* Sr2CaNP (Imma), on the lattice of Sr2CaNAs: HSE06 computed electronic band gap 1.30 eV
* W$_{3}$S$_{2}$Se$_{2}$Te$_{2}$ (P3m1), 4% unlike-species pairs, P3m1 ordering: GW (G0W0 from r2SCAN) computed electronic band gap 0.68 eV
* PdGeS$_{2}$Se (C2/m), ε$_{biax}$ = +0.75% in the (010) plane: HSE06 computed electronic band gap 2.09 eV
* Ni$_{2}$Se$_{3}$ (R-3), ε$_{biax}$ = -0.5% in the (0001) plane: r2SCAN computed electronic band gap 0.00 eV